Computed values

one added water molecule (whole or as two hydroxyls) in amorphous Ga2O3, at a site beside a void where it rests at charge 0 as two hydroxyls, with O bonded to Ga at 1.93 Å, Ga at 2.07 Å, Ga at 2.23 Å, and O bonded to Ga at 1.98 Å, Ga at 2.05 Å, Fermi level at the conduction band minimum, against water vapour
functional: HSE06 (relaxed in HSE06)
remark: a learned potential made the glass; not checked against measurements, and a related check on crystals missed; without dispersion; one site in one model
E^f (q = 0): -0.70 eV